DFT (LDA) gives ordered AuCl0.5I0.5 in R-3m a crystal density of 10.38 g/cm3, a mean nearest-neighbour (NN) spacing of 2.792 angstrom, a unit-cell edge length a of 4.098 angstrom, a lattice constant c of 18.36 angstrom and an avg. NN distance at the Au site (6 neighbors) of 2.819 angstrom.